DFT results

formula & case & theory & remark & result \\
\hline
Cu₂O(100) with 5.6 bridging OH/nm² (model of native copper oxide) & tricarbonyl(trimethylenemethane)ruthenium adsorbed on a full inhibitor layer of bis(dimethylamino)dimethylsilane (bound by SiMe2(NMe2)2 + H* → SiC4H12N* + C2H7N; 1.4 per nm²), 10 Pa gas pressure, 1.43 nm² cell & transition-state theory on HSE06-D3(BJ)//r2SCAN+rVV10 & not checked against measurements; with estimated vibrations & log10 of the equilibrium fractional coverage by the intact molecule, ignoring reactions (250 °C) -7.7 \\
β-Si3N4(0001) with 6.0 OH and 6.0 NH per nm² & (dimethylamino)trimethylsilane adsorbed, 1.50 nm² cell, gas at 10 Pa & transition-state theory on rev-vdW-DF2//r2SCAN+rVV10 & not checked against measurements; the slab has a lower form & log10 of the equilibrium fractional coverage by the intact molecule, ignoring reactions (250 °C) -5.3 \\
bare TiN(100) surface & WCl5 adsorbed on a full inhibitor layer of butanethiol (bound by BuSH → C4H9S* + ½ H2; 5.6 per nm²), less one molecule per cell,, 10 Pa gas pressure, 1.78 nm² cell & transition-state theory on r2SCAN+rVV10 & not checked against measurements; its electronic state is in doubt; the reference layer relaxed to a lower form; with estimated vibrations & log10 of the equilibrium fractional coverage by the intact molecule, ignoring reactions (400 °C) -8.2 \\
hydroxylated monoclinic ZrO2(-111), with 4.5 bridging OH per nm² & bis(ethylcyclopentadienyl)ruthenium adsorbed on a full inhibitor layer of butylphosphonic acid (bound by BuPO3H2 + OH* → PC4H10O3* + H2O; 4.5 per nm²), 1.33 nm² cell, gas at 10 Pa & transition-state theory on optB88-vdW//r2SCAN+rVV10 & not checked against measurements; the reference layer relaxed to a lower form; with estimated vibrations & log10 of the equilibrium fractional coverage by the intact molecule, ignoring reactions (250 °C) -4.7 \\
bare Ru(0001) slab & hexafluoroacetylacetone (enol) adsorbed, 10 Pa gas pressure, 1.01 nm² cell & transition-state theory on rev-vdW-DF2//r2SCAN+rVV10 & this method missed its lab check on desorption & log10 of the equilibrium fractional coverage by the intact molecule, ignoring reactions (250 °C) 0.0 \\
amorphous MoO₃ with 4.1 OH/nm² (model of the native oxide on Mo) & MoCl5 adsorbed on a full inhibitor layer of butanethiol (bound by BuSH + OH* → C4H9S* + H2O; 4.1 per nm²), less one molecule per cell,, 10 Pa gas pressure, 1.46 nm² cell & transition-state theory on r2SCAN+rVV10 & not checked against measurements; one patch of a glass that a learned potential made; with estimated vibrations & log10 of the equilibrium fractional coverage by the intact molecule, ignoring reactions (400 °C) -7.8 \\
a-HfO₂ (6.7 OH/nm²) & tetrakis(dimethylamido)hafnium adsorbed on a full inhibitor layer of aniline (bound by aniline + OH* → C6H6N* + H2O; 4.2 per nm²), less one molecule per cell,, 10 Pa gas pressure, 1.19 nm² cell & transition-state theory on r2SCAN+rVV10 & not checked against measurements; one patch of a glass that a learned potential made; with estimated vibrations & log10 of the equilibrium fractional coverage by the intact molecule, ignoring reactions (250 °C) -7.1 \\
bare Mo(110) & butylamine adsorbed, 1.12 nm² cell, gas at 10 Pa & transition-state theory on rev-vdW-DF2//r2SCAN+rVV10 & this method missed its lab check on desorption & log10 of the equilibrium fractional coverage by the intact molecule, ignoring reactions (250 °C) -0.2 \\
bare W(110) & (cyclopentadienyl)trimethoxohafnium adsorbed on a full inhibitor layer of acetylacetone (enol) (bound by Hacac → C5H7O2* + ½ H2; 2.7 per nm²), 1.48 nm² cell, gas at 10 Pa & transition-state theory on optB88-vdW//r2SCAN+rVV10 & not checked against measurements; with estimated vibrations & log10 of the equilibrium fractional coverage by the intact molecule, ignoring reactions (250 °C) -7.8 \\
a-TiO₂ (4.1 OH/nm²) & MoO2Cl2 adsorbed on a full inhibitor layer of (dimethylamino)trimethylsilane (bound by SiMe3(NMe2) + H* → SiC3H9* + C2H7N; 3.4 per nm²), less one molecule per cell,, 10 Pa gas pressure, 1.46 nm² cell & transition-state theory on HSE06-D3(BJ)//r2SCAN+rVV10 & not checked against measurements; one patch of a glass that a learned potential made; with estimated vibrations & log10 of the equilibrium fractional coverage by the intact molecule, ignoring reactions (400 °C) -7.4 \\
bare Co(0001) slab & bis(cyclopentadienyl)dihydridomolybdenum adsorbed, 10 Pa gas pressure, 0.84 nm² cell & transition-state theory on rev-vdW-DF2//r2SCAN+rVV10 & this method missed its lab check on desorption; crowded by its periodic images; the adsorbed molecule has a nearly broken bond & log10 of the equilibrium fractional coverage by the intact molecule, ignoring reactions (250 °C) 0.0 \\
amorphous SiO2 with 4.1 OH per nm² & Mo(CO)6 adsorbed on a full inhibitor layer of methanesulfonic acid (bound by MeSO3H + OH* → CH3SO3* + H2O; 3.4 per nm²), less one molecule per cell,, 1.45 nm² cell, gas at 10 Pa & transition-state theory on ωB97M-V//r2SCAN+rVV10 & not checked against measurements; one patch of a glass that a learned potential made; the slab has a lower form; with estimated vibrations & log10 of the equilibrium fractional coverage by the intact molecule, ignoring reactions (250 °C) -4.6 \\